PBEsol gives Ni2MnF6 in P42/mnm a density of 4.61 g/cm³. r²SCAN+U gives tetragonal Cl1 Fe3 O8 Pb4 in P4/mmm a density of 8.14 g/cm³ and an energy above competing phases of 19 meV/atom. Experiment gives it a density of 7.7 g/cm³ (hematophanite). r²SCAN+U+rVV10 gives tetragonal F4 Mg1 Mn1 in I4_1md a density of 3.62 g/cm³ and an energy above competing phases of 12 meV/atom. r2SCAN gives hexagonal Co1 Pd3 in P6_3/mmc a density of 11.08 g/cm³, an energy above competing phases of 55 meV/atom, a cohesive energy of 4.22 eV/atom and a states at Fermi level of 1.14 per eV per atom. PBEsol gives orthorhombic Ag1 Hg1 Se1 Te1 Tl1 in Pnma a density of 8.62 g/cm³. r²SCAN+rVV10 predicts that rhombohedral Li2 Lu3 P4 in R-3m has a density of 6.36 g/cm³, an energy above competing phases of 78 meV/atom, a cohesive energy of 4.84 eV/atom and a states at Fermi level of 0.28 per eV per atom. r²SCAN+U gives tetragonal BeCl2 (beryllium chloride) in I-42d a density of 2.11 g/cm³. In experiments on BeCl2 (α' (metastable, orthorhombic body-centred, SiS2 type), Ibam), the density is 1.899 g/cm³. r²SCAN+rVV10 gives triclinic Li1 Mo1 S2 in P-1 a density of 4.55 g/cm³, an energy above competing phases of 3 meV/atom and a cohesive energy of 4.60 eV/atom.